- BaYIr₄ [F-43m]: r²SCAN cell volume per atom 19 Å^3/atom
- SiClF2 [P-1]: r²SCAN+rVV10 with independent particles and HSE06's gap, at long wavelengths independent-particle birefringence Δn in the long-wavelength limit 0.108, long-wavelength refractive index (IPA) 1.64